DFT results

vdW-DF3-opt1 predicts that AlInB4N2Sb4 in Cm (remark: doubtful: the average over energy may be far from the value at the Fermi level itself, and can even change the other way) has an average DOS within approximately ±0.4 eV of the Fermi level of 0.110 states/eV per atom.

BEEF-vdW predicts that a Pt_Ag center (next to 8 Ag and 4 Sn) in orthorhombic Ag7In2Ga2Sn in Cmmm (1/14 substitution) (remark: doubtful: it includes the strain energy of another functional's geometry) has a substitution energy E_sub of -0.3 eV.